{"formula": "NiAs-type MgSe", "sg": "P63/mmc", "xc": "r²SCAN", "first moment of the normalized magnesium partial phonon density of states [cm⁻¹]": 209, "first moment of the normalized selenium partial phonon density of states [cm⁻¹]": 139}